LaSc₄Zn₅ (P4/mmm) was studied in DFT-r2SCAN, where its unscreened plasma energy of free electrons equals 3.54 eV, its least unscreened plasma energy over polarisations equals 2.11 eV, its lowest plasmon equals 12.76 eV, its sunlight absorbed by an opaque piece equals 44 %, its daylight through a 10 nm film equals 25 % and its width of hyperbolic range equals 0.00 eV.